Computed values

| Compound | Symmetry | Functional | Density of states at the Fermi energy including spin-orbit interaction [per eV per atom] |
|---|---|---|---|
| cubic HPbPu₃ | Pm3̄m | r2SCAN | 1.05 |